Simulation summary

## Cr3WSb8 (P422), -3.6% biaxial strain in the (110) plane
r²SCAN results
N(E) within ~0.4 eV of E_F: 0.505 states/eV per atom
DOS spin polarization near E_F: 23.66 %
largest atomic spin magnetic moment: 3.680 μB
energy relative to the unstrained structure: 27.89 meV per atom
average in-plane stress (σ_xx + σ_yy)/2 (tensile > 0): -6.005 GPa

## YLu3Zr2P6 (Amm2), +1.5% biaxial strain in the (010) plane, other dimensions held
r2SCAN+SOC results
N(E) within ~0.4 eV of E_F: 0.263 states/eV per atom